oxidation of the Si-Si bond of Si(OH)F-Si by H2O2 with HCl in water, on an edge of a ten-atom silicon cage capped with H as on a (100) face (cluster model), +3 explicit H2O, [preassociated etchant] = 1 M, stepwise oxidation | ωB97M-V/SMD//B3LYP-D4 (remark: this method missed its lab check) | gas-phase electronic part of the Gibbs energy barrier at 25 °C: 14.9 kJ/mol | continuum solvation part of the Gibbs energy barrier at 25 °C: 7.6 kJ/mol | zero-point part of the Gibbs energy barrier at 25 °C: -3.8 kJ/mol | thermal enthalpy part of the Gibbs energy barrier at 25 °C: 3.5 kJ/mol | entropic (-TΔS) part of the Gibbs energy barrier at 25 °C: 48.1 kJ/mol